DFT results

Compound	Symmetry	System	Theory	Remark	Result
BaPdSi3	I4mm	-	r²SCAN	-	volume 20 Å³/atom
BaRuGe₃	#107	(1 0 1) slab	r²SCAN	-	surface energy 0.9 J/m2
KNaCuAsSe4	I-4	-	r2SCAN+rVV10	-	volume 26 Å³/atom
rhombohedral boron nitride	-	temperature: 300, bands: hse06, carriers: holes, doping: 19	AMSET without the carriers' screening of phonons (r2SCAN's bands fitted to HSE06's, with spin-orbit coupling)	-	Seebeck coefficient with 10¹⁹ holes per cm³ at 300 K by AMSET 482 μV/K
InSbTe₃	#160	-	HSE06, on the structure from r2SCAN+rVV10, of the electrons alone, at long wavelengths	-	birefringence in HSE06 0.735; refractive index in HSE06 4.637
SrGaO₃	#221	-	r²SCAN	-	formation energy -2.2 eV/atom
BeGaAsTe	#156	(112̄0) slab	r2SCAN+rVV10	-	ionization energy 5.3 eV
Na₂MgSi	#194	temperature: 300	r2SCAN+rVV10	-	lattice thermal conductivity in its best direction at 300 K by the Boltzmann equation in r2SCAN 3.18 W/(m K); mean lattice thermal conductivity with one isotope of each element at 300 K by the Boltzmann equation in r2SCAN 2.90 W/(m K); share of the heat-carrying phonons' scattering that is by four-phonon collisions at 300 K by the Boltzmann equation in r2SCAN 8.3 %; free path beyond which half of the heat is carried at 300 K by the Boltzmann equation in r2SCAN 15.4 nm; lattice thermal conductivity along a at 300 K by the Boltzmann equation in r2SCAN 3.18 W/(m K); lattice thermal conductivity along b at 300 K by the Boltzmann equation in r2SCAN 3.18 W/(m K)
Cs₂CuVTe₃S	#2	temperature: 300	Boltzmann equation in r2SCAN	-	mean lattice thermal conductivity in r2SCAN at 300 K 0.30 W/(m K); lattice thermal conductivity in its worst direction at 300 K by the Boltzmann equation in r2SCAN 0.16 W/(m K); ratio of the best direction's lattice thermal conductivity to the worst's at 300 K by the Boltzmann equation in r2SCAN 3.22; mean width of the phonons, as a share of their frequency, at 300 K by the Boltzmann equation in r2SCAN 5.75 %; share of the lattice thermal conductivity that is tunnelling between modes at 300 K by the Boltzmann equation in r2SCAN 30.00 %
W₃O₈	#65	-	r²SCAN	-	width of the clear window above the lowest plasmon 0.96 eV; width of the hyperbolic range of photon energy 0.45 eV; chroma C* 89; lightness L* 78; redness a* -13; yellowness b* 88
Li₃DyMg₄	#229	-	r²SCAN	4f moments left out; the magnetic order is undecided	largest atomic moment 0.56 μB
Sc₅MgOs₄	#83	gap: HSE06, wavelength: 365, period: 100, width: 30, height: 150	PBEsol, with independent particles	-	film's refractive index n at 365 nm 3.33; film's extinction coefficient k at 365 nm 3.02